crystal & case & functional & remark & energy of the transition state less that on the clean surface, both relative to the gas [eV] \\
\hline
the reaction Ru(acac)2(CO)2* → Ru(CH3C(O)CHC(CH2)O)(acac)(CO)2* + H* on Ru(0001) precovered with 15.7 Si per nm² & 1.59 nm² cell, acac: acetylacetonate & optB88-vdW//rev-vdW-DF2 & the same calculation in rev-vdW-DF2 missed its lab check on clean surfaces' barriers; the search may have missed a lower arrangement of the layer; the barrier may be too low, as DFT didn't follow the whole path; it binds differently on the clean surface; the clean surface's cell may differ in width & 2.26 \\
dissociation of adsorbed HBr into Br* and H* on Mo(110) at a Br precoverage of 3.6 nm⁻² & surface cell area 1.12 nm² & RPBE//rev-vdW-DF2 & the saddle is mainly another motion than the bond's breaking; the clean surface's value is doubtful & 0.14 \\
H2* → 2 H* on B-precovered Ir(111) (23.3 B/nm²) & surface cell area 1.03 nm² & rev-vdW-DF2 & this method missed its lab check on clean surfaces' barriers; the search may have missed a lower arrangement of the layer; the clean surface's value is doubtful & 0.21 \\
the reaction Al(N(CH3)3)* → Al* + N(CH3)3* on Rh(111) precovered with 11.9 AlF per nm² & 1.01 nm² cell & optB88-vdW//rev-vdW-DF2 & the same calculation in rev-vdW-DF2 missed its lab check on clean surfaces' barriers; the layer rearranges into a higher form than its reference, and a lower one may exist; the search may have missed a lower arrangement of the layer; only an estimate, as no saddle converged; it binds differently on the clean surface & 2.74 \\
reaction Ni(CH2CHCH2)(Cp)* → Ni(CH2CHCH2)* + (Cp)* on Al/Ni-terminated NiAl(110) precovered with 12.8 Al per nm² & surface cell area 0.94 nm² & r²SCAN+rVV10//rev-vdW-DF2 & the same calculation in rev-vdW-DF2 missed its lab check on clean surfaces' barriers; DFT didn't follow the whole path; it binds differently on the clean surface; the clean surface's value is doubtful & -0.91 \\
reaction MoF* → Mo* + F* on Si-terminated tetragonal MoSi2(112) precovered with 12.1 F per nm² & surface cell area 1.24 nm² & r²SCAN+rVV10//rev-vdW-DF2 & the same calculation in rev-vdW-DF2 missed its lab check on clean surfaces' barriers; the barrier may be too high, as the path starts above the reactants' lowest state; the surface itself rearranges; the layer rearranges into a higher form than its reference, and a lower one may exist; may include a further rebuilding of the surface & 2.44 \\
the reaction Cu(hfac)2* → Cu(CF3C(O)CC(CF3)O)(hfac)* + H* on Al-terminated θ-CuAl2(001) precovered with 21.9 Cu per nm² & 1.83 nm² cell, hfac: hexafluoroacetylacetonate & RPBE//rev-vdW-DF2 & the surface itself rearranges; counts from the reactant's rearranged layer; the layer is metastable; it binds differently on the clean surface & 2.36 \\